Simulation summary

At the DFT-PBEsol level, the band of the bend of OH bonded to Si (the highest in wavenumber of 3 such; one mode per cell) at the reacting site before the step O-H* + SiMe3Cl → O-SiMe3* + HCl on amorphous SiO₂ with 4.1 OH/nm² (1.5 nm² cell) (remark: not checked against measurements; one small patch, and a learned potential made the glass; rough, from few k-points) shows an IIR per cell (in-plane, x + y) of 180 km/mol.
According to rev-vdW-DF2, cyclo-C(CH₂CH₃)(O)CCCHCHCH adsorbed on Mo(321) (remark: this method missed its lab check) has a formation energy relative to CH₄(g), H₂O(g) and H₂(g) of 5.08 eV.
According to RPBE//rev-vdW-DF2, the reaction Al(acac)Cl2* → Al(acac)Cl* + Cl* on Al/Ni-terminated NiAl(110) (acac: acetylacetonate) (remark: this method puts whole depositions too far uphill) has a ΔEr (each adsorbed species calculated separately) of -0.08 eV.
At the DFT-r2SCAN level, an H atom (neighbours Ga at 1.58 Å (which has 3 O); nearest O at 2.50 and 2.59 Å) at an O vacancy holding one H (charge -1; as H on metal; the missing O was bonded to 1 In, 2 Ga and 1 Zn; nearest metals Ga at 1.8 Å, In at 2.5 Å, Ga at 2.5 Å, Zn at 2.7 Å and Zn at 2.9 Å) in amorphous InGaZnO4 of low density (5.53 g/cm³) (remark: such values missed their lab check, which had only other elements; a learned potential made the glass; it may ionize in a larger cell; metals trap two of the electrons, and in HSE06 such forms are almost never as stable as charge +1; includes a lasting rearrangement of the glass) shows a C_Q(²H) of 0.070 MHz and an EFG tensor asymmetry of 0.18.
At the harmonic transition-state theory on r²SCAN+rVV10//rev-vdW-DF2 level, the surface reaction CH₃CC* + O* ⟶ CH₂CC* + OH* on the W(110) slab (remark: the same calculation in rev-vdW-DF2 missed its lab check on barriers) shows a lg(kf/s⁻¹) at 200 °C, site-normalised, unit coverages of -5.6, a lg(kf/s⁻¹) at 300 °C, site-normalised, unit coverages of -2.4, a lg(kf/s⁻¹) at 400 °C, site-normalised, unit coverages of -0.2 and a log10 of the reverse rate constant in s⁻¹ at 300 °C, per site at unit coverages of 10.2.
According to ωB97X-D3(BJ), the reactant complex of the gas-phase abstraction Cu(dmap)2 + H → Cu(CH3N(CH3)CHCH(CH3)O)(dmap) + H2 (singlet; dmap: 1-dimethylamino-2-propoxide) has a C–H distance (bond broken in the reaction) of 1.10 angstrom, a C-H Mayer bond order (bond broken by the reaction) of 0.91, a H–H distance (bond formed in the reaction) of 2.07 angstrom and a H–H Mayer bond order (bond formed in the reaction) of 0.00.
According to r²SCAN ΔSCF on r²SCAN+rVV10 geometries, an N atom (in C3H9AlNO; bonded to 2 H and Al; accepting an H bond from N, donating an H bond to N) of the adsorbed product of the step N-AlMe(OiPr)* + NH3 → N-Al(NH2)(OiPr)* + CH4 (earlier: AlMe2(OiPr) monomer binds at N-H and loses Me as CH4) on AlN(101̄0) slab with each top Al terminated by a single NH₂ and each top N by a single H (coverage 1.08 per nm²) (remark: not checked against measurements; the product may have lower forms) has a N 1s chemical shift referenced to the nitrogen atom bonded to 3 H in the free NH₃ molecule of -3.69 eV, a N 1s CLS in the initial-state approximation, relative to N bonded to 3 H in an isolated NH₃ molecule of -1.12 eV and a final-state term of ΔBE(N 1s) vs. gas-phase NH₃ (reference N bonded to 3 H) of -2.57 eV.
At the DFT-r2SCAN level, a Zn atom (bonded to 4 O; 2.44 Å from the defect) at interstitial H (charge +1; as a hydroxyl; nearest metals Zn at 2.3 Å, Zn at 2.4 Å, Zn at 2.5 Å, Zn at 2.8 Å and Zn at 3.2 Å) in amorphous Ga-Zn mixed oxide with a molar Ga-to-Zn ratio of 1:1 (remark: not checked against measurements; a learned potential made the glass; without the cell's charged background, about 0.2 eV higher per unit of positive charge; with the core hole its sign may differ) shows an initial-state Zn 1s core-level binding energy shift relative to the Zn average in the defect-free film of 0.47 eV and an initial-state Zn 1s core-level binding energy shift relative to the same atom in the defect-free structure of 0.60 eV.
At the DFT-r2SCAN level, h-BN-like Ga₀.₇₅Sc₀.₂₅N with 50% Al substitution on the cation sublattice, layers constrained to be planar (stress-free, one quasi-random Al24Sc12Ga12N48 cell) shows a unit-cell edge length a of 3.406 angstrom and a lattice parameter c of 4.357 angstrom.
At the HSE06+D3(BJ)//r²SCAN+rVV10 level, a 4-atom Mo cluster on monolayer MoTe2 (lowest form found, unreacted with the surface) (remark: the same calculation in r2SCAN+rVV10 missed its lab check; an atom lies within the surface; includes the cost of raising sunken adatoms to the surface; the program warned about an electronic state) shows an average adatom–adatom binding energy per atom of the cluster, isolated-adatom reference (positive = attractive) of -1.01 eV.
At the r²SCAN on rescaled PBEsol geometries level, a free-standing 1.76 nm thick (100) film of Pt (Fm-3m) (9 atomic layers, 300 K, current along [001]) (remark: not checked against measurements) shows a ballistic conductance per unit width G/W of 36.5 G₀/nm, a Sharvin conductance per unit area of 1.59 ×10¹⁵ S/m², a (G_bal/A)/(G_bal/A)_bulk of 0.770 and a σ/σ_bulk (same constant τ) of 0.564.
At the DFT-HSE06 level, the fluorine-on-oxygen substitutional defect in amorphous indium-gallium-zinc oxide (In:Ga:Zn molar ratio of 2:1:3) (remark: a learned potential made the glass; not checked against measurements) shows an RMS deviation of the O vacancy filling reaction energy from its site average (source ½F₂, q = 0 unfilled and +1 filled, electron chemical potential at the CBM) of 0.48 eV.
According to ωB97X-D3(BJ), gaseous B2H6⁻ (doublet, rearranged, anion of: diborane) (remark: the ion is at best metastable) has a zero point energy (ZPE) of 1.477 eV, a smallest harmonic wavenumber of 222 cm^-1 and a harmonic wavenumber of the highest-frequency mode of 2494 cm^-1.
At the harmonic transition-state theory on optB88-vdW//rev-vdW-DF2 level, the reaction Ir(acac)3* → Ir(CH3C(O)CC(CH3)O)(acac)2* + H* on Ir(111) precovered with 1.9 acac per nm² (1.61 nm² cell, acac: acetylacetonate) (remark: the same calculation in rev-vdW-DF2 missed its lab check on clean surfaces' barriers; the barrier may be too high, as the path starts above the reactants' lowest state; any barrier to entering the layer is left out; may be too fast, as any rise to the separated fragments isn't counted) shows a log₁₀ of the reaction probability per gas-surface collision at 300 °C, without blocking by the layer of -7.1.
According to rev-vdW-DF2//r²SCAN+rVV10, the reaction HfCp(OMe)3 → Hf(C5H5)(OMe)2* + OMe* (with one of the surface's OH pulled off it and onto the Hf; HfCp(OMe)3 = (cyclopentadienyl)trimethoxohafnium) on hydroxylated m-ZrO₂(1̄11) slab carrying 4.5 bridging OH per nm² (1.33 nm² cell) (remark: not checked against measurements; the product is barely a minimum) has a final-state energy with products adsorbed, relative to reactants at infinite separation of -1.87 eV.
At the ωB97M-V/SMD//B3LYP-D4 level, the aqueous cleavage of the Si-N bond of Si(OPO(OH)2)(OH)2-NHSiH3 (a cluster model of nitride in phosphoric acid) by H3PO4 (3 further explicit waters, etchant at 1 mol/L, associative path) (remark: this method missed its lab check; the change with temperature is unreliable; ωB97M-V's Si-N barriers are far below those from measured etch rates) shows a ΔG‡(80 °C, largest rise from reactants or any earlier minimum) of 33.6 kJ/mol, a per-bond log10 TST rate (rate in s⁻¹) for 1 M etchant at T = 80 °C of 7.9, a ΔG‡(160 °C, largest rise from reactants or any earlier minimum) of 40.0 kJ/mol and a per-bond log10 TST rate (rate in s⁻¹) for 1 M etchant at T = 160 °C of 8.1.
According to a mean-field microkinetic model on r²SCAN+rVV10//rev-vdW-DF2 (worse than guessing on published processes), three-step thermal ALD of CoSi with Co(CH₂CHCH₂)(CO)₃, SiHCl₃ and H₂ pulses, in that order, on CoSi(100) with mixed Co–Si termination (doses: 10 Pa for 2 s then 100 Pa for 10 s then 100 Pa for 10 s, with 5 s purges) (remark: this model missed its lab check; growth from the precursor alone may be false; the model has no sink for the precursor's carbon, so any that stays limits growth; some by-products' volatility is assumed; the slab's lower magnetic state isn't used; self-limited growth) has a net number of Co atoms deposited per unit area per cycle at 300 °C of 8.9 atoms/nm², a net number of Si atoms deposited per unit area per cycle at 300 °C of 8.9 atoms/nm², a net number of Co atoms deposited per unit area per cycle at 400 °C of 6.1 atoms/nm² and a net number of Si atoms deposited per unit area per cycle at 400 °C of 6.2 atoms/nm².
According to DFT-r2SCAN, an In atom (neighbours O at 2.06, 2.08 and 2.23 Å; nearest metal In at 3.13 Å; 1.88 Å from the defect) with the most spin in its sphere at an O vacancy (charge +1; the missing O was bonded to 3 In; nearest metals In at 1.9 Å, In at 2.1 Å, In at 2.7 Å, Zn at 3.0 Å and Zn at 3.3 Å) in amorphous In-Zn oxide (In:Zn = 1:1) (remark: not checked against measurements; a learned potential made the glass; this method's Ga and In couplings were 30 to 70% too small in two measured radicals; the isotropic part lacks core polarization; this form is never the stable one in HSE06) has an isotropic part of the ¹¹⁵In hyperfine tensor of 1940 MHz, a weakest principal hyperfine coupling to the indium-115 nucleus of 1862 MHz, an intermediate-magnitude principal value of the ¹¹⁵In hyperfine tensor of 1871 MHz and a principal ¹¹⁵In hyperfine coupling constant of greatest magnitude of 2086 MHz.
At the ωB97M-V//ωB97X-D3(BJ) level, the gas-phase dissociative ionization e⁻ + Sn(NMe2)2 → Sn(NMe2)⁺ + NMe2 + 2 e⁻ (remark: not checked against measurements) shows a thermodynamic threshold (T = 0 K) of 8.84 eV.
According to DFT-r2SCAN, an O atom (bonded to 3 In and 1 Ga; 3.41 Å from the defect) at an O vacancy (charge 0; the missing O was bonded to 3 In and 1 Ga; nearest metals Ga at 1.7 Å, In at 2.0 Å, In at 2.5 Å, In at 2.7 Å and In at 3.2 Å) in amorphous In-Ga mixed oxide with a molar In-to-Ga ratio of 1:1 (remark: such values missed their lab check; a learned potential made the glass; it may ionize in a larger cell) has a ¹⁷O quadrupolar coupling constant C_Q of 2.04 MHz and an EFG tensor asymmetry of 0.89.
At the r²SCAN-D4//ωB97X-D3(BJ) level, the gas-phase ion-pair formation e⁻ + ZnEt(CF3) → ZnEt⁺ + CF3⁻ + e⁻ (remark: not checked against measurements) shows a thermodynamic threshold (T = 0 K) of 8.51 eV.
At the DFT-r2SCAN level, H interstitial near the amorphous HfO₂/amorphous InGaZnO₄ interface (0.5 Å into the amorphous HfO2 from interface 1, bonded to 1 O at charge +1, bonded to 1 In + 1 Zn at charge -1, Fermi level at the VBM of amorphous InGaZnO4, against H2 molecules) (remark: one site in one model; not checked against measurements) shows a ΔHf (q = +1) of -2.44 eV and a ΔHf (q = -1) of 3.36 eV.
According to DFT-r2SCAN, the Kᵢ defect in hexagonal La₂O₃ (remark: a lower state may be missing) has a no. of unpaired electrons for defect charge +1 of 0.0, a no. of unpaired electrons for defect charge 0 of 1 and an on-site magnetic moment of K in the 0 charge state, integrated over the PAW sphere of 0.00 μB.
At the optB88-vdW//r²SCAN+rVV10 level, an inhibitor layer of 2,2,6,6-tetramethyl-3,5-heptanedione (enol) (bound by Hthd + OH* → C11H19O2* + H2O) on amorphous Al2O3 with 7.2 OH per nm² (1.11 nm² cell) (remark: r2SCAN+rVV10 missed its lab check on layers' densities and losses; one patch of a glass that a learned potential made; the slab has a lower form) shows a stepwise reaction energy per added molecule for a coverage increase from 0 to 0.9 molecules/nm² of -1.08 eV, a stepwise reaction energy per added molecule for a coverage increase from 0.9 to 1.8 molecules/nm² of -1.15 eV and a stepwise reaction energy per added molecule for a coverage increase from 1.8 to 2.7 molecules/nm² of 3.07 eV.